DFT results

Within DFT-r2SCAN, YCuAl₄Ge₂ (space group R3̄m) is found to have an elastic stiffness C11 of 182 GPa, an elastic stiffness C12 of 52.6 GPa, an elastic stiffness C13 of 42.8 GPa, an elastic stiffness C33 of 171 GPa, an elastic stiffness C44 of 62.5 GPa and an elastic stiffness C14 of 12.5 GPa. Within DFT-r2SCAN, Mn₆Ga₂C (space group P4/mmm) is found to have a carbon 2p occupation number per atom of 3.5 and an occupied C 2p band center relative to the Fermi level of -5.08 eV.